Within r2SCAN meta-GGA, N at the O position adjacent to Ca at the Y position in bixbyite yttrium sesquioxide (charge +3, C1 symmetry, local vibrational mode: the 2nd highest of 3, an asymmetric O-N-O stretch) (remark: its lab check passed, but had no case like this) is found to have a harmonic frequency of 884 cm⁻¹ and a harmonic vibrational frequency with the defect's ¹⁴N replaced by ¹⁵N of 866 cm⁻¹.

Within DFT (PBEsol), the band of the rock of CH3 bonded to Si (the highest in wavenumber of 3 such; 3 modes per cell) at the reacting site after the step SiMe3(NMe2) → SiMe3* + NMe2* on bare (111)-oriented Cu (simulation cell of 0.9 nm²) (remark: such values missed their lab check in r2SCAN+rVV10; the product may have lower forms) is found to have a harmonic vibrational frequency (intensity-weighted average) of 796 cm⁻¹.

Within r2SCAN+rVV10, the band of the C-H stretch of CH bonded to two C and Ru (mixed with the antisymmetric C-H stretch of CH3 bonded to C; one mode per cell) at the reacting site after the step O-H* + Ru(EtCp)(dmpd) → O-Ru(dmpd)* + EtCpH (dmpd = 2,4-dimethylpentadienyl) on SiO2(101) (α-cristobalite, 4.9 single silanols/nm²) (simulation cell of 1.6 nm²) (remark: such values missed their lab check in r2SCAN+rVV10; the product may have lower forms) is found to have a harmonic vibrational frequency of 3114 cm⁻¹, a Morse estimate of the anharmonic vibrational wave number of 2985 cm⁻¹ and a harmonic wavenumber with deuterium substituted for hydrogen of 2306 cm⁻¹.

Within r2SCAN+rVV10, a gain peak (mostly the rock of CH3 bonded to N; the higher in wavenumber of 2 such) in the infrared difference spectrum (after less before, reacting groups only, field normal to the surface, 20 cm-1 line width) of the step Ge-H* + Hf(NMe2)4 → Ge-Hf(NMe2)3* + HNMe2 on fully H-covered Ge(111) surface (one terminal H per first-layer Ge) (simulation cell of 1.2 nm²) (remark: the product may have lower forms) is found to have a harmonic vibrational frequency of 1285 cm⁻¹.

Within PBEsol at r2SCAN's lattice, Zn at the Ga position adjacent to Si at the In position in CuAu-I ordered In0.5Ga0.5As (No. 115) (In and Ga in alternate (001) planes (the real alloy is mostly random), charge 0, C1 symmetry, local vibrational mode: the 2nd highest of 3) is found to have a harmonic vibrational frequency (64-site supercell, single k-point) of 345 cm⁻¹.

Within r2SCAN+rVV10, the band of the scissor of CH2 bonded to two C (the lower in wavenumber of 2 such; one mode per cell) at the reacting site after the step Ru(EtCp)2 → C14H17Ru* + H* (Ru(EtCp)2 dissociates at a C-H bond of an ethyl's CH3) on Ir(111), with a quarter layer of O in fcc hollows (2×2) (simulation cell of 1.0 nm²) (remark: such values missed their lab check in r2SCAN+rVV10; the product may have lower forms) is found to have a harmonic vibrational frequency of 1388 cm⁻¹ and a harmonic wavenumber with deuterium substituted for hydrogen of 1039 cm⁻¹.

Within RPBE, P at the Se position adjacent to O at the Se position in 2H-tungsten(IV) selenide (No. 194) (2H polytype, at the measured lattice, charge 0, C1 symmetry, local vibrational mode: the 2nd highest of 7) is found to have a harmonic frequency of 474 cm⁻¹.

Cl on C's site next to P on Si's site in 4H-SiC (P63mc) (4H polytype, charge +1, Cs symmetry, local vibrational mode: the highest of 3, mostly of atoms other than the defect's P, in a phonon gap) was studied in r2SCAN meta-GGA (remark: its lab check passed, but had no case like this), where its harmonic frequency equals 677 cm⁻¹ and its harmonic frequency with ¹³C replacing one ¹²C atom 1.81 Å from the defect's P equals 659 cm⁻¹.

A Sb vacancy adjacent to Si at the Sb position in zincblende gallium(III) antimonide (No. 216) (charge +2, Cs symmetry, local vibrational mode: the highest of 3, mainly a stretch of Ga-Si) was studied in RPBE at r2SCAN's lattice, where its harmonic vibrational frequency (64-site supercell, single k-point) equals 382 cm⁻¹.

Within r2SCAN meta-GGA, P at the N position adjacent to Fe at the Ga position in wurtzite gallium mononitride (charge -1, Cs symmetry, local vibrational mode: the 3rd highest of 3, in a phonon gap) (remark: its lab check passed, but had no case like this) is found to have a harmonic frequency of 455 cm⁻¹.

Within RPBE at r2SCAN's lattice, a P vacancy adjacent to N at the P position in zincblende gallium monophosphide (No. 216) (charge +1, C1 symmetry, local vibrational mode: the 2nd highest of 3) is found to have a harmonic vibrational frequency (64-site supercell, single k-point) of 457 cm⁻¹.

The band of the O-H stretch of weakly hydrogen-bonded OH bonded to three Zn (one mode per cell) at the reacting site after the step O-H* + MoO2Cl2 → O-MoO2Cl* + HCl on hydroxylated wurtzite ZnO(0001) surface at a bridging OH coverage of 5.6 nm⁻² (simulation cell of 1.1 nm²) was studied in rev-vdW-DF2 (remark: such values missed their lab check in r2SCAN+rVV10; the slab has an unscreened polarization field; the product may have lower forms), where its harmonic vibrational frequency equals 3651 cm⁻¹.

Within rev-vdW-DF2, the band of the antisymmetric Mo-O stretch of O bonded to La and Mo (2 modes per cell) at the reacting site after the step MoO2Cl2 → MoO2Cl* + Cl* on bare hexagonal La2O3(0001) (1.2 nm² cell) (remark: such values missed their lab check in r2SCAN+rVV10; the product may have lower forms) is found to have a harmonic vibrational frequency (intensity-weighted average) of 815 cm⁻¹.

Within r2SCAN+rVV10, a gain peak (mostly the Si-H stretch of SiH bonded to three Si) in the infrared difference spectrum (after less before, reacting groups only, field normal to the surface, 20 cm-1 line width) of the step BH3(g) → BH2* + H* (at two neighbouring top atoms (bare Si and bare Si)) on otherwise hydrogen-terminated Si(111) surface (simulation cell of 1.2 nm²) (remark: the product may have lower forms) is found to have a harmonic vibrational frequency of 2149 cm⁻¹.

Within rev-vdW-DF2, the band of the antisymmetric Mo-Cl stretch of Cl bonded to Mo and W (one mode per cell) at the reacting site before the step MoCl4* → MoCl3* + Cl* (earlier: MoCl5 dissociates at its bond to Cl) on bare (110)-oriented W (simulation cell of 1.1 nm²) (remark: such values missed their lab check in r2SCAN+rVV10) is found to have a harmonic vibrational frequency of 301 cm⁻¹.

The band of the wag of CH2 bonded to two C (one mode per cell) at the reacting site after the step N-H* + Si(nPr)(OMe)3 → N-Si(nPr)(OMe)2* + MeOH on β-phase Si3N4 (0001) surface with areal densities of 6.0 NH2/nm² and 6.0 NH/nm² (simulation cell of 1.5 nm²) was studied in rev-vdW-DF2 (remark: such values missed their lab check in r2SCAN+rVV10; the product may have lower forms), where its harmonic vibrational frequency equals 1318 cm⁻¹.